## C4H9PO4S (Pc), +3% uniaxial strain parallel to [001]
HSE06+D3(BJ) results
calculated Eg: 5.4 eV

## GaCdBi2 (Fm-3m)
HSE12s+SOC results
calculated Eg: 0.0 eV

## CS2 (Pbcn)
DD-PBE0 results
calculated Eg: 5.6 eV

## CaAg6Sn2 (P4/mmm)
WC results
calculated Eg: 0.0 eV

## Cu2SiSe3 (Cc)
LDA results
calculated Eg: 0.2 eV

## C8H10ClN3O (P-1)
HSE06+D3(BJ) results
calculated Eg: 3.7 eV

## TiTaNi2Al4 (Pmm2)
HSE06 results
calculated Eg: 0.0 eV

## LuCrRh6 (P4/mmm)
HSE06 results
calculated Eg: 0.0 eV

## Pb3SeTe2 (I4/mmm)
HSE06 results
calculated Eg: 0.7 eV

## Cr2Ir3Cu (P4/mmm)
PBEsol results
calculated Eg: 0.0 eV

## CO2 (Pa-3), at 1.5 GPa
HSEsol results
calculated Eg: 8.6 eV

## InAt (Fm-3m)
HSE06 results
calculated Eg: 1.3 eV

## NaBiTi2O6 (R3)
PBEsol+U results
calculated Eg: 2.7 eV
measured: Na0.5Bi0.5TiO3 (alloy, R3c): optical gap = 3.03 eV (ceramic, UV-visible)

## In3Ag2Co2Sb3 (P3m1), uniaxial strain ∥ [1-100]: -3.6%, transverse dimensions constant
HSE06 results
calculated Eg: 0.0 eV

## Ag3TeO3F3 (R3)
GW (G₀W₀@r2SCAN) results
calculated Eg: 1.8 eV

## Co4Pd3Ni (Immm)
r2SCAN-L results
calculated Eg: 0.0 eV

## In5GaAl2N2P6 (Cm), -1% uniaxial strain parallel to [001]
PBEsol results
calculated Eg: 0.0 eV

## CoIr5Si3 (I-4m2)
HSE06 results
calculated Eg: 0.0 eV

## AgAl (Pm-3m), fixed AgIn cell
r2SCAN results
calculated Eg: 0.0 eV

## CsGeO6Cl (P312), -0.8% uniaxial strain along [11-20]
r2SCAN0 results
calculated Eg: 5.3 eV

## Ca2MnO3 (Immm)
PBE0 results
calculated Eg: 5.0 eV

## MgSnZnSe3 (P3m1), fixed CdSnZnSe3 cell
r2SCAN results
remark: doubtful: so small a gap may close between the k-points
calculated Eg: 0.1 eV

## Si4AsN3O2 (P1), P1 order with 46% unlike pairs
mTASK results
calculated Eg: 4.8 eV

## TaNb3B4 (Pm-3m), -1.6% uniaxial strain parallel to [110]
HSE06 results
calculated Eg: 0.0 eV